- substitutional Mo on Ni sites at the NiAl(110)/O-terminated α-quartz SiO2(0001) coincidence interface, 1.74 nm² of interface per solute atom, surface cell ratio 15:8, relative rotation 30°, residual SiO2 strain 2.9% / 0.8%: r²SCAN (remark: this method missed its lab check; an idealized interface, with no sites tried inside the SiO2; the partner has distorted; the conductor would break within itself first; the fracture surfaces are metastable; the bare oxygen-rich face may have a lower form) solute-induced change in the work of separation per solute atom in the Rice-Wang model, solute on the NiAl side after fracture (negative = embrittling) 0.12 eV, change in Griffith work of interfacial separation due to the solute, per unit area, solute on the NiAl free surface after cleavage 0.01 J/m²
- (0001) face of hexagonal-phase La2O3 after hydroxylation, with OH at an areal density of 10.0 nm⁻², F atom (bonded to La of the surface; accepting 3 H bonds from O) of reacted XeF2 (split into Xe (with no bond to the surface) and 2 × F (on La)), coverage = 0.83/nm2: HSE06 ΔSCF on r²SCAN+rVV10 geometries (remark: its lab check passed, but had no case like this; one of several forms of this termination; the surface is metastable, as it has a lower form; other products may be lower; a little less sure, as it converged slowly) F 1s binding energy (referenced to the vacuum level of the adsorbate-free surface, calibrated to one measured line) 686.42 eV